Calculations on hexagonal barium disilicide (space group #191) with PET-OMat-S (machine-learned potential) yield an energy of formation of -0.33 eV/atom. As measured, BaSi2 (Pnma) has a formation enthalpy of -36.6 kcal/mol (298 K).
Calculations on monoclinic Tb₆Co₅In₂Ga₁₅ (space group #12) with GGA-PBE yield an energy of formation of -0.45 eV/atom.
Calculations on cubic Y₃InC (space group #221) with r²SCAN yield an energy of formation of -0.74 eV/atom.
Calculations on orthorhombic SrPbTi₂O₆ (space group #31) with SevenNet-l3i5 (machine-learned potential) yield an energy of formation of -2.72 eV/atom.